LaCrF6 (Fm-3m) by hybrid DFT (HSE06) → formation energy -3.68 eV per atom
MnNi4Ge6 (I-42m) by DFT (PBEsol) → formation energy -0.13 eV per atom
Zr4Pt2NiPd (Pm) by DFT (PBEsol) → formation energy -0.83 eV per atom
Ga4Al2AsSb5 (C2) by MACE-MPA-0 (machine-learned potential) → formation energy -0.19 eV per atom
Ga2Te5 (C2/m) by r2SCAN+D3(BJ) → formation energy -0.28 eV per atom
SrCaAu2Zn2 (P-3m1) by r2SCAN+SOC (remark: doubtful: it includes the strain energy of another functional's geometry) → formation energy -0.65 eV per atom
Tl2CdGeSe4 (I-42m) by DFT (r2SCAN) → formation energy -0.54 eV per atom
CrWCN (P3m1) by hybrid DFT (HSE06) (remark: doubtful: it includes the strain energy of another functional's geometry) → formation energy 0.04 eV per atom
ordered Ba0.5Sr0.5Ag4Zn (P-6m2) by DFT (r2SCAN) → formation energy -0.18 eV per atom
NiPt5Al2 (I4/mmm) by DFT (r2SCAN) → formation energy -0.70 eV per atom
Pu2Pt2In (P4/mbm) by DFT (r2SCAN) (remark: not the ground state; doubtful: it includes the strain energy of another functional's geometry) → formation energy -0.99 eV per atom
Lu2ScCuO6 (P-1) by MACE-MPA-0+D3(BJ) (machine-learned potential) → formation energy -3.05 eV per atom
Sc6Ru3Ir2 (Immm) by hybrid DFT (HSE06) → formation energy -0.83 eV per atom
Nb2V2CN3 (P3m1) by hybrid DFT (HSE06) (remark: doubtful: it includes the strain energy of another functional's geometry) → formation energy -0.98 eV per atom
ordered In0.2Ga0.8P (R3m) by DFT (PBEsol) → formation energy -0.35 eV per atom
Ca5MgSe6 (P-62m) by hybrid DFT (HSE06) → formation energy -1.95 eV per atom
HfSn2S2Te3Se (P1) by HSE06+D3(BJ) (remark: doubtful: it relaxed to a cell whose proportions differ from the given one's by over 8%) → formation energy -0.61 eV per atom
ScNi2Ag (P4/mmm) by hybrid DFT (HSE06) → formation energy -0.26 eV per atom
scheelite-type KTcO4 (I41/a) by DFT-LDA (remark: doubtful: it includes the strain energy of another functional's geometry) → formation energy -1.99 eV per atom [experimental value: formation enthalpy -1035.1 kJ/mol (298 K)]
Lu2ZrTiO7 (Imma) by OFR2 (remark: doubtful: it includes the strain energy of another functional's geometry) → formation energy -3.48 eV per atom
Sc4TiN4 (I4/m) by DFT (r2SCAN) → formation energy -1.90 eV per atom
Sc3RuGa2Al2Zn (Amm2) by DFT (r2SCAN) → formation energy -0.65 eV per atom
Ca6Mg2N (Fm-3m) by PET-OMat-S (machine-learned potential) → formation energy -0.32 eV per atom
Ta3Mo (C2/m) by DFT (PBEsol) → formation energy -0.09 eV per atom
CoPt3Ni3 (R3m) by GAM (remark: doubtful: it includes the strain energy of another functional's geometry) → formation energy 0.04 eV per atom
Ta5W2CN6 (P3m1) by DFT (r2SCAN) → formation energy -0.86 eV per atom
CrAg3Se4 (P-43m) by DFT-LDA (remark: doubtful: it includes the strain energy of another functional's geometry) → formation energy -0.02 eV per atom
ordered PtGe0.5Sn0.5 (Pmmn) by DFT (r2SCAN) → formation energy -0.52 eV per atom
InB3N4 (P3m1) by hybrid DFT (HSE06) (remark: doubtful) → formation energy -0.26 eV per atom
Ta3VMn2Os2 (I4mm) by MACE-MPA-0 (machine-learned potential) → formation energy -0.30 eV per atom
C2Sn5Pb (Pmm2) by DFT (r2SCAN) → formation energy 0.67 eV per atom
Ni2Si (Fm-3m) by hybrid DFT (HSE06) (remark: doubtful: it includes the strain energy of another functional's geometry) → formation energy -0.38 eV per atom [experimental value: Ni2Si (δ, orthorhombic, Pnma): formation enthalpy -33.6 kcal/mol]